{"formula": "NiSnF4", "sg": "P-1, #2", "xc": "r²SCAN+U", "largest magnetic moment from the spin density integrated over an atomic sphere [μB]": 1.75}
{"formula": "Fe2IrPt", "sg": "P4/mmm, #123", "xc": "r²SCAN", "largest magnetic moment from the spin density integrated over an atomic sphere [μB]": 3.27, "measured": "FePt0.5Ir0.5 (alloy): ordered moment = 3 μB (powder, for Fe, neutron diffraction)"}
{"formula": "Be3Mn4Si3O12S", "sg": "P-43n, #218", "xc": "r²SCAN+U", "largest magnetic moment from the spin density integrated over an atomic sphere [μB]": 4.11, "mean spin-splitting energy over the uppermost 1 eV of the occupied bands [eV]": 0.030, "average spin splitting within 1 eV above the conduction band minimum [eV]": 0.040, "energy of the lowest competing magnetic order relative to the lowest altermagnetic order [meV per magnetic atom]": 0.0}
{"formula": "RaVSi2O7", "sg": "I4/mmm", "xc": "r²SCAN+U", "largest magnetic moment from the spin density integrated over an atomic sphere [μB]": 0.70}
{"formula": "LaCo2In5", "sg": "Immm, #71", "xc": "r²SCAN", "largest magnetic moment from the spin density integrated over an atomic sphere [μB]": 1.33}
{"formula": "EuMn2O3", "sg": "P-3m1, #164", "xc": "r²SCAN+U", "largest magnetic moment from the spin density integrated over an atomic sphere [μB]": 6.57}
{"formula": "CuRuTaO6", "sg": "Pc, #7", "xc": "r²SCAN+U", "largest magnetic moment from the spin density integrated over an atomic sphere [μB]": 1.45, "energy of the lowest competing magnetic order relative to the lowest altermagnetic order [meV per magnetic atom]": -8.5}
{"formula": "Sc6In5Ga", "sg": "Cmmm", "xc": "r²SCAN", "largest magnetic moment from the spin density integrated over an atomic sphere [μB]": 0.38}
{"formula": "Y2TiAl3", "sg": "R-3m", "xc": "r²SCAN", "largest magnetic moment from the spin density integrated over an atomic sphere [μB]": 0.69}
{"formula": "Na3Fe2(PO4)3", "sg": "C2/c, #15", "xc": "r²SCAN+U", "largest magnetic moment from the spin density integrated over an atomic sphere [μB]": 4.00, "mean spin-splitting energy over the uppermost 1 eV of the occupied bands [eV]": 0.020, "average spin splitting within 1 eV above the conduction band minimum [eV]": 0.004, "energy of the lowest competing magnetic order relative to the lowest altermagnetic order [meV per magnetic atom]": 1.1}
{"formula": "Au2MnAl", "sg": "P4/mmm", "xc": "r²SCAN", "largest magnetic moment from the spin density integrated over an atomic sphere [μB]": 4.08}
{"formula": "NaGdCl4", "sg": "P-1, #2", "xc": "r²SCAN+rVV10", "largest magnetic moment from the spin density integrated over an atomic sphere [μB]": 6.94}
{"formula": "CoGaAsO", "sg": "P4/nmm", "xc": "r²SCAN", "largest magnetic moment from the spin density integrated over an atomic sphere [μB]": 0.16}
{"formula": "LaFeSi2", "sg": "P-1, #2", "xc": "r²SCAN", "largest magnetic moment from the spin density integrated over an atomic sphere [μB]": 1.98}
{"formula": "MnPt8Zn2", "sg": "C2/m", "xc": "r²SCAN", "largest magnetic moment from the spin density integrated over an atomic sphere [μB]": 4.06}
{"formula": "NiRhIrPd", "sg": "P4mm, #99", "xc": "r²SCAN", "largest magnetic moment from the spin density integrated over an atomic sphere [μB]": 0.70}